DFT results

According to r²SCAN+rVV10, HfCp(NMe2)3 adsorbed on Ge(100)-(2×1), with one H on each dimer atom (undissociated, 0.78 molecules/nm²) has a shortest non-bonded adsorbate Hf to surface H distance of 3.43 Å and a largest-magnitude change in Hf-C bond length on adsorption (signed) of -0.010 Å.